Simulation summary

Compound & Symmetry & Method & Remark & Result \\
\hline
Ag8In3Au & R3m & r²SCAN & doubtful: the k-mesh, or the interpolation on it, may be too coarse & lattice constant a 5.488 Å; lattice constant c 27.26 Å \\
ScTi2FeO6 & R3 & r²SCAN & - & lattice constant a 5.166 Å; lattice constant c 13.87 Å; density 4.547 g/cm³; mean distance to the nearest neighbour 1.969 Å \\